wurtzite GaN doped with 41.7% Sc on the cation sites, (0001) film at -3% biaxial strain, one quasi-random Ga28Sc20N48 cell | GGA-PBEsol (remark: not checked against measurements) | longitudinal sound speed along c at open circuit 7.43 km/s
Mg-Si co-doped wurtzite GaN with 25% Mg and 25% Si on the cation sites, stress-free, one quasi-random Ga24Mg12Si12N48 cell | r²SCAN (remark: not checked against measurements) | longitudinal sound speed along c at open circuit 8.75 km/s
wurtzite-structure AlN with an overall cation-site Y fraction of 25% and the dopants placed only in every other basal plane, stress-free, Al36Y12N48 cell | r²SCAN | longitudinal sound speed along c at open circuit 8.77 km/s
wurtzite BeO with Zn on 8.33% of the cation sites, stress-free, one quasi-random Be44Zn4O48 cell | r2SCAN+rVV10 (remark: not checked against measurements) | longitudinal sound speed along c at open circuit 11.52 km/s
Ca-Ti co-doped wurtzite AlN with 16.7% Ca and 16.7% Ti on the cation sites, (0001) film at 0% biaxial strain, one quasi-random Al32Ca8Ti8N48 cell | LDA (remark: not checked against measurements) | longitudinal sound speed along c at open circuit 8.68 km/s
wurtzite Al0.75Sc0.25N doped with 16.7% Ga on the cation sites, (0001) film at -3% biaxial strain, one quasi-random Al28Sc12Ga8N48 cell | GGA-PBEsol (remark: not checked against measurements) | longitudinal sound speed along c at open circuit 9.16 km/s
Mg-Si co-doped wurtzite GaN with 8.33% Mg and 8.33% Si on the cation sites, (0001) film at -2% biaxial strain, one quasi-random Ga40Mg4Si4N48 cell | r2SCAN+rVV10 (remark: not checked against measurements) | longitudinal sound speed along c at open circuit 8.57 km/s
wurtzite ZnO doped with Ge (4.17% of cation sites), charge-compensated by cation vacancies (4.17% of cation sites), stress-free, one quasi-random Zn44Ge2O48 cell | r²SCAN (remark: not checked against measurements) | longitudinal sound speed along c at open circuit 6.13 km/s
Zn-Mo co-doped wurtzite GaN with 12.5% Zn and 4.17% Mo on the cation sites, stress-free, one quasi-random Ga40Zn6Mo2N48 cell | r2SCAN+rVV10 (remark: not checked against measurements) | longitudinal sound speed along c at open circuit 7.62 km/s
wurtzite Al0.67Sc0.33N with Ge on 6.25% of the cation sites and compensating vacancies on 2.08% of the cation sites, stress-free, one quasi-random Al28Sc16Ge3N48 cell | HSE | longitudinal sound speed along c at open circuit 8.50 km/s
wurtzite ZnO doped with Ti (2.08% of cation sites), charge-compensated by cation vacancies (2.08% of cation sites), stress-free, one quasi-random Zn46TiO48 cell | r2SCAN+rVV10 (remark: not checked against measurements) | longitudinal sound speed along c at open circuit 6.30 km/s
wurtzite Al0.75Sc0.25N doped with Hf (12.5% of cation sites), charge-compensated by cation vacancies (4.17% of cation sites), stress-free, one quasi-random Al28Sc12Hf6N48 cell | LDA | longitudinal sound speed along c at open circuit 7.31 km/s
wurtzite AlN doped with 41.7% Sc on the cation sites, (0001) film at +1% biaxial strain, one quasi-random Al28Sc20N48 cell | GGA-PBEsol (remark: not checked against measurements) | longitudinal sound speed along c at open circuit 7.84 km/s
wurtzite GaN with Ca on 12.5% of the cation sites and compensating vacancies on 4.17% of the N sites, stress-free, one quasi-random Ga42Ca6N46 cell | r²SCAN (remark: not checked against measurements; the gap is narrow, which makes responses unsure) | longitudinal sound speed along c at open circuit 7.19 km/s
wurtzite Zn0.67Mg0.33O doped with In (8.33% of cation sites), charge-compensated by cation vacancies (4.17% of cation sites), stress-free, one quasi-random Zn26Mg16In4O48 cell | GGA-PBEsol (remark: not checked against measurements) | longitudinal sound speed along c at open circuit 5.66 km/s
wurtzite AlN doped with 16.7% B on the cation sites, (0001) film at +2% biaxial strain, one quasi-random Al40B8N48 cell | GGA-PBEsol (remark: not checked against measurements) | longitudinal sound speed along c at open circuit 10.68 km/s
Zn-W co-doped wurtzite AlN with 25% Zn and 8.33% W on the cation sites, stress-free, one quasi-random Al32Zn12W4N48 cell | HSE | longitudinal sound speed along c at open circuit 8.16 km/s
Mg-Ge co-doped wurtzite AlN with 12.5% Mg and 12.5% Ge on the cation sites, stress-free, one quasi-random Al36Mg6Ge6N48 cell | GGA-PBEsol | longitudinal sound speed along c at open circuit 9.85 km/s
Li-P co-doped wurtzite GaN with 4.17% Li and 4.17% P on the cation sites, stress-free, one quasi-random Ga44Li2P2N48 cell | LDA (remark: not checked against measurements) | longitudinal sound speed along c at open circuit 8.07 km/s
wurtzite Al0.83Sc0.17N doped with 12.5% Lu on the cation sites, stress-free, one quasi-random Al34Sc8Lu6N48 cell | r2SCAN+rVV10 | longitudinal sound speed along c at open circuit 7.88 km/s
hexagonal wurtzite Al0.67Sc0.33N with a cation-site Mg fraction of 8.33% and an anion-site O fraction of 8.33%, stress-free, one quasi-random Al28Sc16Mg4N44O4 cell | GGA-PBEsol | longitudinal sound speed along c at open circuit 8.23 km/s
wurtzite ZnO doped with 25% Cd on the cation sites, (0001) film at +3% biaxial strain, one quasi-random Zn36Cd12O48 cell | r2SCAN+rVV10 (remark: not checked against measurements) | longitudinal sound speed along c at open circuit 5.29 km/s
wurtzite Al0.75Sc0.25N with O on 6.25% of the anion sites and compensating vacancies on 2.08% of the cation sites, (0001) film at -2% biaxial strain, one quasi-random Al35Sc12N45O3 cell | LDA (remark: not checked against measurements) | longitudinal sound speed along c at open circuit 9.53 km/s
wurtzite AlN doped with 33.3% Lu on the cation sites, (0001) film at -1% biaxial strain, one quasi-random Al32Lu16N48 cell | LDA (remark: not checked against measurements) | longitudinal sound speed along c at open circuit 6.58 km/s
Zn-Si co-doped wurtzite Al0.67Sc0.33N with 4.17% Zn and 4.17% Si on the cation sites, stress-free, one quasi-random Al28Sc16Si2Zn2N48 cell | LDA | longitudinal sound speed along c at open circuit 8.36 km/s
Zn-V co-doped wurtzite AlN with 4.17% Zn and 2.08% V on the cation sites, stress-free, one quasi-random Al45Zn2VN48 cell | HSE | longitudinal sound speed along c at open circuit 10.69 km/s
Zn-Hf co-doped wurtzite AlN with 16.7% Zn and 16.7% Hf on the cation sites, (0001) film at -1% biaxial strain, one quasi-random Al32Zn8Hf8N48 cell | r²SCAN (remark: not checked against measurements) | longitudinal sound speed along c at open circuit 7.69 km/s
Li-Si co-doped wurtzite GaN with 4.17% Li and 8.33% Si on the cation sites, stress-free, one quasi-random Ga42Si4Li2N48 cell | HSE (remark: not checked against measurements) | longitudinal sound speed along c at open circuit 8.31 km/s
Mg-Ti co-doped wurtzite Al0.67Sc0.33N with 4.17% Mg and 4.17% Ti on the cation sites, stress-free, one quasi-random Al28Sc16Ti2Mg2N48 cell | LDA | longitudinal sound speed along c at open circuit 8.20 km/s
hexagonal wurtzite Al0.75Sc0.25N with a cation-site Mg fraction of 2.08% and an anion-site O fraction of 2.08%, stress-free, one quasi-random Al35Sc12MgN47O cell | LDA | longitudinal sound speed along c at open circuit 9.05 km/s
wz-AlN containing substitutional C and O at anion-site fractions of 2.08% and 2.08%, respectively, stress-free, Al48CN46O cell | GGA-PBEsol | longitudinal sound speed along c at open circuit 10.42 km/s
wurtzite Al0.75Sc0.25N with Hf on 6.25% of the cation sites and compensating vacancies on 2.08% of the cation sites, stress-free, one quasi-random Al32Sc12Hf3N48 cell | r2SCAN+rVV10 | longitudinal sound speed along c at open circuit 8.34 km/s